Simulation summary

1. Ag2 S6 Sc2 Ti1 (P-31m, No. 162): r²SCAN + spin-orbit coupling r2SCAN Eg w/ SOC 0.66 eV